At the rev-vdW-DF2 level, an ordered monolayer of the thiol C6HF5S (R-SH → RS* + H*, R = pentafluorophenyl, H* on a surface anion) on clean (-111) surface of monoclinic ZrO2 (3.38 molecules per nm², 3 per cell) (remark: this kind of calculation missed its lab check; such tilts were far too large) shows a mean tilt angle θ of the tails relative to the surface normal of 43 deg.
According to rev-vdW-DF2, an ordered monolayer of the phosphonic acid C8H19O3P (R-PO(OH)2 → RPO3H* + ½ H2, R = octyl) on (0001) face of bare titanium (3.85 molecules per nm², 2 per cell) (remark: this kind of calculation missed its lab check; r2SCAN+rVV10's magnetism here may be an artefact; such tilts were far too large; a packing with broken molecules is lower, so the layer may not last; without spin, though the layer may be magnetic) has a mean tilt angle θ of the tails relative to the surface normal of 44 deg.
According to rev-vdW-DF2, an ordered monolayer of the alcohol C10H5F17O (R-OH → RO* + ½ H2, R = 1H,1H,2H,2H-perfluorodecyl) on bare Ta(110) (3.72 molecules per nm², 2 per cell) (remark: this kind of calculation missed its lab check; such tilts were far too large) has a mean tilt angle θ of the tails relative to the surface normal of 26.5 deg.
At the rev-vdW-DF2 level, an ordered monolayer of the aminosilane C16H37NSi (O-H* + R-SiMe2(NMe2) → O-SiMe2R* + HNMe2, R = dodecyl) on hydroxylated wurtzite ZnO(0001), with 5.6 bridging OH per nm² (2.22 molecules per nm², 2 per cell) (remark: this kind of calculation missed its lab check; the polar slab has an unscreened field; such tilts were far too large) shows a mean tilt angle θ of the tails relative to the surface normal of 62.5 deg.